Calculations on Co5CuIn6 [Cmmm] with PBEsol yield a longitudinal wave speed cL in a polycrystal of 4.617 km s⁻¹, a transverse sound velocity vt of the polycrystalline aggregate of 2.298 km s⁻¹ and a Debye characteristic temperature from elastic data of 312.4 K. Calculations on Ba2BiBr [R-3m, no. 166] with DD-RSH-CAM yield a computed min. direct gap of 1.734 eV. With SevenNet-0 (machine-learned potential), we obtain for HfSnO4 [Pnc2] an atomic volume of 12.4 Å³/atom. Calculations on V2Mn3CoPb2 [R3m, no. 160] with r²SCAN yield a ρ of 11.13 g/cc, a mean nearest-neighbor separation of 2.578 Å, an a-axis length of 4.275 Å, a c-axis lattice parameter of 20.93 Å and an average distance from the Pb site to its 8 nearest neighbors of 2.617 Å.